r2SCAN gives Ge3As4 (P-43m) a speed of sound (longitudinal, polycrystalline) of 4.423 km/s, a S-wave velocity of the polycrystalline material of 2.592 km/s and a Debye characteristic temperature from elastic data of 299.4 K.

HSE06@PBE predicts that the HZO(010) surface (Pc) (15.7 Å thick film) has an IP of 8.49 eV.

PBE+D3(BJ) predicts that BrCl$_{2}$P$_{3}$Zn$_{6}$ (P31m) (remark: doubtful: the cell and its end members may not have kept one structure) has an energy relative to the composition-weighted average of Zn$_{2}$PBr and Zn$_{2}$PCl in their P3m1 forms of -0.255 meV/atom.

PBE gives the MoN$_{2}$Nb(11$\bar{2}$0) surface (P$\bar{6}$m2) (5.9 Å thick film) (remark: doubtful: it includes the strain energy of another functional's geometry) a γ$_{surf}$ of 1.81 J/m2.